Simulation summary

According to HSE06 hybrid DFT, Ir_i in GaN (charge 0, spin 1/2, about Cs symmetry, nucleus: Ga with 4 N at 1.91 to 1.96 Å, 4.28 Å from the atom with the most spin) (remark: the isotropic part lacks core polarization) has a ⁶⁹Ga A-tensor eigenvalue of least magnitude of -10.7 MHz, a ⁶⁹Ga principal hyperfine coupling constant (second largest in magnitude) of -11.4 MHz and a ⁶⁹Ga A-tensor eigenvalue of largest magnitude of -12.4 MHz. According to HSE06 hybrid DFT, the (Ga_Al–Mg_Al) defect complex in alpha-Al2O3 (R-3c) (charge +1, spin 1, about C1 symmetry, nucleus: Ga with 6 O at 1.90 to 2.06 Å, part of the defect, 4.86 Å from the atom with the most spin) (remark: the isotropic part lacks core polarization) has a ⁶⁹Ga A-tensor eigenvalue of least magnitude of -6.21 MHz, a ⁶⁹Ga principal hyperfine coupling constant (second largest in magnitude) of -7.72 MHz and a ⁶⁹Ga A-tensor eigenvalue of largest magnitude of -7.92 MHz. At the HSE06 hybrid DFT level, W on In's site next to a vacancy of Ga in InGaZnO4 (P2/m) (Ga and Zn ordered in rows, charge -1, spin 1/2, on the In site with 6 O at a mean 2.19 Å, about C1 symmetry, nucleus: Ga with 5 O at 1.85 to 2.15 Å, 3.67 Å from the atom with the most spin) (remark: sensitive to the k-mesh; the isotropic part lacks core polarization) shows a ⁶⁹Ga A-tensor eigenvalue of least magnitude of 25.6 MHz, a ⁶⁹Ga principal hyperfine coupling constant (second largest in magnitude) of 25.7 MHz and a ⁶⁹Ga A-tensor eigenvalue of largest magnitude of 29.2 MHz. At the HSE06 hybrid DFT level, the (Ca_Ga–In_Ga) defect complex in β-Ga2O3 (charge +1, spin 1, on the Ga site with 6 O at a mean 2.00 Å and the Ga site with 6 O at a mean 2.00 Å, about C1 symmetry, nucleus: Ga with 6 O at 1.92 to 2.08 Å, 2.08 Å from the atom with the most spin) (remark: the isotropic part lacks core polarization) shows a ⁶⁹Ga A-tensor eigenvalue of least magnitude of -20.0 MHz, a ⁶⁹Ga principal hyperfine coupling constant (second largest in magnitude) of -20.5 MHz and a ⁶⁹Ga A-tensor eigenvalue of largest magnitude of -21.0 MHz. According to HSE06 hybrid DFT, the (Ga_Sn–Zn_Sn) defect complex in rutile SnO2 (P4_2/mnm) (charge -2, spin 1/2, about Cs symmetry, nucleus: Ga with 6 O at 1.93 to 2.09 Å, part of the defect, 2.09 Å from the atom with the most spin) (remark: the isotropic part lacks core polarization) has a ⁶⁹Ga A-tensor eigenvalue of least magnitude of -46.0 MHz, a ⁶⁹Ga principal hyperfine coupling constant (second largest in magnitude) of -46.2 MHz and a ⁶⁹Ga A-tensor eigenvalue of largest magnitude of -47.2 MHz. According to HSE06 hybrid DFT, the (B_C–Ga_Si) defect complex in 4H-SiC (4H polytype, charge -1, spin 1/2, on the hexagonal site of Si and the quasi-cubic site of C, about Cs symmetry, nucleus: Ga with 3 C at 1.98 Å and 1 B at 2.12 Å, part of the defect, 2.12 Å from the atom with the most spin) (remark: the isotropic part lacks core polarization) has a ⁶⁹Ga A-tensor eigenvalue of least magnitude of 6.91 MHz, a ⁶⁹Ga principal hyperfine coupling constant (second largest in magnitude) of 7.41 MHz and a ⁶⁹Ga A-tensor eigenvalue of largest magnitude of 240 MHz.